First-principles data

PuIn (#123) was studied in DFT (PBEsol), where its mean atomic volume equals 23.9 Å3/atom.
Within HSE06 hybrid DFT, HfNi$_{6}$Ge$_{6}$ (#191) ((0001) plane strained biaxially by -1.5%) is found to have a theoretical band gap E$_{g}$ of 0.00 eV.
Within QSGW, BaAl$_{2}$ZrO$_{6}$ (#155) is found to have a theoretical band gap E$_{g}$ of 5.85 eV.
Within GFN1-xTB (tight binding), Ti2V2C3 (R3m) (-1% biaxial strain in the (0001) plane) is found to have a strain energy of 1.264 meV/atom and a direction-averaged in-plane stress σ$_{ip}$ (positive for tension) of -3.277 GPa.
Cu3IrIn8 (Pm-3m) (at 1.5 GPa) was studied in HISS, where its theoretical band gap E$_{g}$ equals 0.00 eV.
Within r2SCAN meta-GGA, Pt$_{3}$AuPd$_{2}$Cu$_{6}$ (#107) ((100) plane strained biaxially by -1.5%) (remark: doubtful: the average over energy may be far from the value at the Fermi level itself, and can even change the other way) is found to have an average DOS within approximately ±0.4 eV of the Fermi level of 0.694 states/eV per atom.
Pt$_{3}$FeNi$_{4}$ (#25) was studied in MACE-MPA-0 (machine-learned potential), where its bulk modulus equals 215 GPa.
LaPtGa$_{2}$ (#65) was studied in r2SCAN meta-GGA, where its E$_{f}$ equals -0.98 eV/atom.